{"formula": "orthorhombic CsDyMgTe3", "sg": "Cmcm, #63", "xc": "r2SCAN+rVV10 shifted to the HSE06 gap", "remark": "4f levels left out", "calculated onset above band gap [eV]": 0.13, "onset of direct absorption at 10 per μm [eV]": 3.04, "direct absorption at 589 nm [per μm]": 0.00, "efficiency of an ideal solar cell 0.5 μm thick by direct absorption [%]": 11.9}
{"formula": "tetragonal Ga2NaTe4Tl", "sg": "I422, #97", "xc": "r2SCAN shifted to the HSE06 gap with spin–orbit coupling", "calculated onset above band gap [eV]": 0.14, "onset of direct absorption at 10 per μm [eV]": 2.08, "direct absorption at 589 nm [per μm]": 11, "efficiency of an ideal solar cell 0.5 μm thick by direct absorption [%]": 27.6}
{"formula": "monoclinic AgO6SbSr2", "sg": "P21/c, #14", "xc": "r2SCAN shifted to the HSE06 gap", "calculated onset above band gap [eV]": 0.15, "onset of direct absorption at 10 per μm [eV]": 2.69, "direct absorption at 589 nm [per μm]": 0.00, "efficiency of an ideal solar cell 0.5 μm thick by direct absorption [%]": 9.1}
{"formula": "Sr6AsP3", "sg": "P21/c", "xc": "r2SCAN+rVV10 shifted to the HSE06 gap", "calculated onset above band gap [eV]": 0.14, "onset of direct absorption at 10 per μm [eV]": 2.35, "direct absorption at 589 nm [per μm]": 3.3, "efficiency of an ideal solar cell 0.5 μm thick by direct absorption [%]": 26.0}
{"formula": "orthorhombic ordered W0.5Mo0.5S2", "sg": "Cmm2, #35", "xc": "r2SCAN+rVV10 shifted to the HSE06 gap", "calculated onset above band gap [eV]": 0.65, "onset of direct absorption at 10 per μm [eV]": 2.24, "direct absorption at 589 nm [per μm]": 0.00, "efficiency of an ideal solar cell 0.5 μm thick by direct absorption [%]": 12.1}
{"formula": "tetragonal Ag2CdGeS4", "sg": "I-42m, #121", "xc": "r2SCAN shifted to the HSE06 gap", "calculated onset above band gap [eV]": 0.04, "onset of direct absorption at 10 per μm [eV]": 2.90, "direct absorption at 589 nm [per μm]": 3.4, "efficiency of an ideal solar cell 0.5 μm thick by direct absorption [%]": 27.6}
{"formula": "triclinic AgClF2", "sg": "P-1, #2", "xc": "r2SCAN+rVV10 shifted to the HSE06 gap", "calculated onset above band gap [eV]": 0.06, "onset of direct absorption at 10 per μm [eV]": 2.04, "efficiency of an ideal solar cell 0.5 μm thick by direct absorption [%]": 20.8}
{"formula": "triclinic C14H16N2O8Zn", "sg": "P-1, #2", "xc": "r2SCAN+rVV10 shifted to the HSE06 gap", "calculated onset above band gap [eV]": 0.19, "onset of direct absorption at 10 per μm [eV]": 3.11, "direct absorption at 589 nm [per μm]": 0.00, "efficiency of an ideal solar cell 0.5 μm thick by direct absorption [%]": 3.6}